First-principles data

r²SCAN predicts that an extra Mo atom in amorphous TiO2 (charge +3, mean over cells) (remark: not checked against measurements; a learned potential made the glass; a lower path may be missing; charge or spin leaves the guest in some cells; an electronic state is unsure) has an energy barrier to migrate 10 Å from the most stable site of 3.27 eV.
r²SCAN+rVV10 on r²SCAN geometries predicts that an additional lithium atom in the amorphous ZnSnO<sub>3</sub> matrix (charge state +1, averaged over cells) (remark: not checked against measurements; a learned potential made the glass) has an energy barrier to migrate 10 Å from the most stable site of 1.55 eV.
HSE06 on r²SCAN geometries gives one La interstitial in carbon-doped oxide (SiCOH) with one in four bridges being CH<sub>2</sub> (charge state +1, averaged over cells) (remark: not checked against measurements; the glass is a bond-switching model; a lower path may be missing; a saddle is unconfirmed) an energy barrier to migrate 10 Å from the most stable site of 2.77 eV.
PBEsol on r²SCAN geometries predicts that an interstitial Ir atom in fluorinated silicate glass (SiOF) containing 7% F (charge state 0, averaged over cells) (remark: not checked against measurements; the glass is a bond-switching model) has an energy barrier to migrate 10 Å from the most stable site of 2.14 eV.